Simulation summary

With optB88-vdW on rev-vdW-DF2 geometries, we obtain for an ordered monolayer of the aminosilane C22H49NSi (O-H* + R-SiMe2(NMe2) → O-SiMe2R* + HNMe2, R = octadecyl) on hydroxylated monoclinic HfO2(-111), with 2.3 terminal OH and 2.3 bridging OH per nm² (2.29 molecules per nm², 1 per cell) (remark: not checked against measurements) a ΔE_rxn per molecule (vs uncoated surface + gas, negative if favourable) of -3.09 eV. With r2SCAN+rVV10 on rev-vdW-DF2 geometries, we obtain for an ordered monolayer of the alcohol C8H18O (R-OH → RO* + H*, R = octyl, H* on a surface anion) on bare GaN(10-10) (2.43 molecules per nm², 2 per cell) (remark: not checked against measurements) a ΔE_rxn per molecule (vs uncoated surface + gas, negative if favourable) of -3.14 eV.